Computed values

DFT (r2SCAN) run on LaRu₄P₁₂ (#204), at the r2SCAN equilibrium geometry finished: mean Fermi velocity = 2.50 ×10⁵ m/s
LAK run on YNi₂B₂C (#139), at the r2SCAN equilibrium geometry finished: mean Fermi velocity = 4.47 ×10⁵ m/s
r2SCAN + T-matrix and Boltzmann transport run on zinc-blende BN, hydrogen substitutional on nitrogen, 1×10²⁰ cm⁻³ defects in the -2 charge state, H displaced on relaxation into an interstitial–vacancy-like pair, without phonon–carrier scattering (remark: this method missed its lab check on dopants that give free carriers) finished: lattice thermal conductivity at 300 K (with only the defect's mass change) = 716 W/(m K)
PBEsol ΔSCF on r2SCAN+rVV10 geometries run on bare Cu(111) slab, Cl atom (in CCl2; bonded to C, and to Cu of the surface; one of 2 alike) of reacted CCl4 (split into CCl2 (on Cu) and 2 × Cl (on Cu)), at a coverage of 1.14/nm² (remark: its lab check passed, but had no case like this; other products may be lower) finished: core-level Cl 2p3/2 binding energy (from the Fermi level, calibrated to one measured line) = 199.71 eV
PBEsol on rescaled r2SCAN geometries run on Mo (#229), Al_Mo + C_i defect complex, 108-atom host supercell (remark: not checked against measurements; the interaction reaches far, so further shells and periodic images may matter; only an order of magnitude, with no vibrational entropy) finished: log10 of the equilibrium pairing constant (the pairs' concentration over the product of the lone atoms', all per host atom, in dilute solution at 100 °C) = 5.8, log10 of the equilibrium pairing constant (the pairs' concentration over the product of the lone atoms', all per host atom, in dilute solution at 400 °C) = 3.4
HSE06 ΔSCF on r2SCAN geometries run on amorphous InGaZnO₄ cooled from the melt at 270 K/ps, In atom (with a share of the trapped electrons; neighbours O at 2.14, 2.20, 2.23 and 2.23 Å; nearest metal Zn at 2.58 Å; 1.97 Å from the defect) at an O vacancy holding one H (charge -1; as H on metal; the missing O was bonded to 1 In, 1 Ga and 1 Zn; nearest metals Zn at 1.6 Å, In at 2.0 Å, Ga at 2.5 Å, Zn at 3.1 Å and Zn at 3.5 Å) (remark: not checked against measurements; a learned potential made the glass; it may ionize in a larger cell; metals trap two of the electrons, and in HSE06 such forms are almost never as stable as charge +1; includes a lasting rearrangement of the glass; without the cell's charged background, about 0.2 eV higher per unit of positive charge) finished: core-level In 3d binding-energy shift (relative to its element's mean in the defect-free film) = -0.83 eV
collision-limit rate theory on PBE0-D3(BJ)//ωB97X-D3(BJ) run on the gas-phase ligand exchange NbI5 + BH3 → NbHI4 + BH2I (remark: not checked against measurements; no saddle was found, and the real rate may be far lower; one step's saddle wasn't found in DFT) finished: log10 of an upper bound on the rate constant in cm³ molecule⁻¹ s⁻¹ (100 °C, high-pressure limit) = -9.5, log10 of an upper bound on the rate constant in cm³ molecule⁻¹ s⁻¹ (200 °C, high-pressure limit) = -9.4, log10 of an upper bound on the rate constant in cm³ molecule⁻¹ s⁻¹ (300 °C, high-pressure limit) = -9.3, log10 of an upper bound on the rate constant in cm³ molecule⁻¹ s⁻¹ (400 °C, high-pressure limit) = -9.2
PBEsol ΔSCF on r2SCAN+rVV10 geometries run on clean (-111)-oriented monoclinic HfO₂ surface, C atom (bonded to 3 H and Si; one of 2 alike) of intact adsorbed SiMe2(NMe2)2, at a coverage of 0.76/nm² (remark: its lab check passed, but had no case like this; at best metastable, as a reacted form is lower) finished: core-level C 1s binding energy (from the vacuum level of the adsorbate-free surface, calibrated to one measured line) = 289.60 eV
rev-vdW-DF2 run on (001) face of silicon (2×1 structure, rest of the surface covered with Cl), band of the antisymmetric As-Cl stretch of Cl bonded to As (one mode per cell) at the reacting site after the step AsCl3(g) → AsCl2* + Cl* (at the two atoms of one dimer (bare Si and bare Si)), 2.4 nm² per periodic cell (remark: the product may have lower forms) finished: mean length of the stretching bonds = 2.203 Å
DFT (r2SCAN) run on a-InGaO (In:Ga = 1:1), O atom (bonded to 2 In and 1 Ga; to 1 In and 2 Ga without the defect; 2.09 Å from the defect) at interstitial H (charge -1; as a hydroxyl; nearest metals Ga at 2.4 Å, In at 2.6 Å, In at 2.7 Å, Ga at 2.8 Å and Ga at 2.9 Å) (remark: not checked against measurements; a learned potential made the glass; the structure isn't a minimum in HSE06; metals trap two of the electrons, and in HSE06 such forms are almost never as stable as charge +1; includes a lasting rearrangement of the glass; without the cell's charged background, about 0.2 eV higher per unit of positive charge; with the core hole its sign may differ) finished: initial-state O 1s binding-energy shift (relative to its element's mean in the defect-free film) = -0.02 eV, initial-state O 1s binding-energy shift (relative to the same atom without the defect) = -0.51 eV
DFT (r2SCAN) run on a-Ga₂O₃:O_i, charge -2, as an oxide ion, with O bonded to Ga at 1.81 Å, Ga at 1.91 Å, Ga at 2.06 Å, Ga at 2.32 Å (remark: a learned potential made the glass) finished: highest harmonic wavenumber of the defect's atoms, with the host held = 728 cm-1, Bader charge of that O = -1.33 e
PBE0-D3(BJ)//ωB97X-D3(BJ) run on gas-phase dissociative electron attachment e⁻ + HfCpCl2 → HfCl2 + Cp⁻ (remark: not checked against measurements) finished: thermochemical threshold energy at 0 K = 2.95 eV
r2SCAN+rVV10 with HSE06 band edges + a hydrogenic model with r2SCAN's band mass run on wurtzite CdSe (#186), lithium substitutional on cadmium (remark: spin-orbit coupling matters here, and is left out; this method missed its lab check) finished: transition level above valence band (0/-1) = 0.10 eV, transition level below conduction band (0/-1) = 1.49 eV; vs experiment: CdSe (P63mc): defect level above the valence band = 0.109 eV (for Li, acceptor)
one-shot HSE06 on r2SCAN+rVV10 orbitals and geometries run on freestanding anatase (I41/amd) TiO₂ (110) slab with 12 cation layers, surface loading of 1 H₂O for every 25 Å² of each face (remark: not checked against measurements; sensitive to the arrangement of H; one-shot gaps come out too wide in this compound; the k-mesh can miss a band edge) finished: electron affinity (mean of both faces) = 4.21 eV, theoretical band gap (counting any surface states) = 4.28 eV
transition-state theory on HSE06-D3(BJ)//r2SCAN+rVV10 run on methylated amorphous SiO2 (a model of SiOCH), with 2.8 Si-CH3 and 1.4 OH per nm², reaction MoF6 → MoF5* + F* (opening one of the surface's Si-O bonds), 1.45 nm² cell, gas at 10 Pa (remark: r2SCAN+rVV10 missed its lab check on sticking probabilities; one patch of a glass that a learned potential made; the slab may have a lower form; with estimated vibrations) finished: log10 of the rate constant of the reaction from the adsorbed state in s⁻¹ (250 °C) = 0.2
B2GP-PLYP-D3(BJ)//ωB97X-D3(BJ) run on gas-phase negative ion formation via e⁻ + WOBr → WO⁻ + Br (remark: not checked against measurements) finished: thermochemical threshold energy at 0 K = 3.04 eV
r2SCAN + Boltzmann transport with a constant relaxation time run on YGa₂ (#191), at the r2SCAN equilibrium geometry (remark: this method missed its lab check on Hall coefficients for a constant mean free path; the lattice has imaginary phonons at 295 K in one or more functionals) finished: ordinary weak-field Hall coefficient at 295 K (negative if electron-like) (field along a) = 1.85 ×10⁻¹⁰ m³/C, ordinary weak-field Hall coefficient at 295 K (negative if electron-like) (field along c) = 3.52 ×10⁻¹⁰ m³/C, ordinary weak-field Hall coefficient at 295 K (negative if electron-like) (averaged over directions) = 2.41 ×10⁻¹⁰ m³/C
LC-ωPBE-D3(BJ)/SMD//B3LYP-D4 run on wet-etch step in which HBr in water breaks the Ga-P bond of the GaP cluster model Ga(OH)₂(H₂O)-PH₂, 3 extra explicit H2O, [preassociated etchant] = 1 M, via initial coordination of the entering group to the metal (remark: this method missed its lab check; the metal has fewer neighbors than in many solids, so may react far more easily than its film; the metal may hold too few waters; ωB97M-V's barriers on metals are below measured ones) finished: Gibbs energy barrier at 25 °C (largest rise from the reactants or any minimum reached first) = 61.0 kJ/mol, log10 of the Eyring rate per bond in s⁻¹ (25 °C, 1 mol/L of preassociated etchant) = 2.1
PBEsol (partly with r2SCAN force constants) + T-matrix and Boltzmann transport run on wurtzite ZnO, aluminum substitutional on zinc, charge +1, defect conc. 1E20 cm-3, w/o free-carrier scattering (remark: the same calculation in r2SCAN missed its lab check on dopants that give free carriers; the defect's scattering is probably a little low) finished: mean phonon-defect scattering rate from the force-constant change alone (1.5 THz) = 0.90 ns⁻¹, mean phonon-defect scattering rate from the force-constant change alone (2 THz) = 2.5 ns⁻¹, mean phonon-defect scattering rate from the force-constant change alone (3 THz) = 17 ns⁻¹, mean phonon-defect scattering rate from the force-constant change alone (4 THz) = 30 ns⁻¹
RPBE//rev-vdW-DF2 run on elementary step BF₃* + * → BF₂* + F* on Ir(111) finished: energy of the transition state relative to the gas-phase reactant = 1.25 eV
r2SCAN-D4//ωB97X-D3(BJ) run on the gas-phase dissociative ionization e⁻ + Mo(CO)4(NMe3) → Mo(CO)3(NMe3) + CO⁺ + 2 e⁻ (remark: not checked against measurements) finished: thermochemical threshold energy at 0 K = 15.52 eV
r2SCAN+rVV10 on rev-vdW-DF2 geometries run on adsorbate-free Ta(110) surface, ordered monolayer of the thiol C10H5F17S (R-SH → RS* + ½ H2, R = 1H,1H,2H,2H-perfluorodecyl), 2.61 molecules/nm², 1 per cell (remark: this kind of calculation missed its lab check; such changes were mostly too negative) finished: change in work function on coating = -0.88 eV
r2SCAN+rVV10 run on F_O at the 180° domain wall on (010) in polar orthorhombic HfO₂ (space group Pca2_1), same tetragonal distortion in both domains, no polar-layer offset, q = +1, defect at nonpolar parent coordinates (0.25, 0.25, 0.25), 4-coordinate O site, 53 Å² of DW per defect, DW motion without O leaving its cation tetrahedron (remark: not checked against measurements; uncorrected for its images' field, which can attract the wall) finished: barrier for the wall to step through the defect (easier direction) = 0.034 eV, barrier for the wall to step through the defect (harder direction) = 0.440 eV, highest overall climb for the wall to pass the defect (easier direction) = 0.769 eV, highest overall climb for the wall to pass the defect (harder direction) = 0.769 eV
ωB97M-V//ωB97X-D3(BJ) run on gaseous Si(OMe)2, name: dimethoxosilicon finished: change in the cation's energy on relaxing from the neutral's geometry = -0.64 eV